Compound & Symmetry & System & Method & Result \\
\hline
TaC & F-43m & - & DFT (LDA) & electronic density of states near the Fermi level (within about 0.2 eV) 0.373 states/eV per atom; average band velocity magnitude at E$_{F}$ 6.751 10⁵ m/s \\
W$_{4}$Ag & I4/mmm, #139 & - & MACE-MPA-0 (machine-learned potential) & lowest Γ-point phonon frequency excluding acoustic modes (imaginary reported as negative) 76.21 cm^-1 \\
TaWO$_{4}$ & Cmmm, #65 & (0 1 0) face, 7.1 Å film & DFT-PBE & vacuum work function 5.19 eV \\
HfTiZr$_{2}$O$_{8}$ & I-42m, #121 & - & DFT-PBEsol & theoretical widest band gap in the vicinity of the Fermi level 3.467 eV; theoretical HOMO-LUMO energy gap ΔE$_{HL}$ 3.467 eV \\
ScInN2 & C2/m & - & DFT (LDA) & static relative permittivity 44.4 \\
WMoSi$_{4}$ & Cmmm, #65 & (0 1 0) face, 15.7 Å film & AM05 & electronic density of states near the Fermi level (within about 0.2 eV) 0.327 states/eV per atom \\
HfTiO4 & P2/c & (010) surface, 11.2 Å film & DFT-r2SCAN & surface energy γ 1.07 J m⁻² \\
NaLiH$_{4}$N$_{2}$ & Fdd2, #43 & - & PBE+D3(BJ) & m$_{e}$* 0.46 m_e \\
Li$_{4}$Zn$_{4}$As$_{3}$P & P-43m, #215 & - & DFT (LDA) & hole conductivity effective mass (directional harmonic mean) 0.153 m_e; G$_{VRH}$ 50.71 GPa; modulus of elasticity (Hill average) 124.2 GPa; highest Γ-point phonon frequency of the simulation cell 399.1 cm^-1; E$_{mix}$ (ref. LiZnAs and LiZnP, both F-43m) 2.902 meV atom⁻¹; polycrystalline Poisson's ratio ν (Hill average) 0.224 \\
Cd$_{6}$S$_{3}$Te$_{2}$Se & P31m, #157 & phosphorus substituting for sulfur, 1 in 9 & DFT-PBE & theoretical widest band gap in the vicinity of the Fermi level 0.418 eV; theoretical HOMO-LUMO energy gap ΔE$_{HL}$ 0.000 eV \\
L11 NiCu & - & - & DFT-PBE & a 2.517 Å; lattice parameter c 12.43 Å; crystal density 8.931 g/cm3; ⟨d$_{NN}$⟩ 2.517 Å; minimum distance between any two atoms 2.517 Å \\
thortveitite (Sc$_{2}$Si$_{2}$O$_{7}$) & - & (1 1 0) face, 5.1 Å film & DFT-PBEsol & ⟨d$_{NN}$⟩ 1.714 Å; z$_{max}$ − z$_{min}$ of the slab's atomic positions 4.050 Å; minimum distance between any two atoms 1.637 Å \\